compound & symmetry & theory & density of states within about 0.2 eV of the Fermi energy [states/eV per atom] \\
\hline
Be3La2Sb4 & P-6m2, no. 187 & PBEsol+SOC & 0.297 \\